First-principles data

vacant O site in amorphous Ga–Zn oxide (Ga:Zn = 5:1), 174-atom model no. 2, EF = E_CBM, chemical potential from ½O₂ / DD-PBE0 (remark: a learned potential made the glass; not checked against measurements) / formation energy at the most stable site (charge +2): 4.55 eV / formation energy at the most stable site (charge 0): 3.08 eV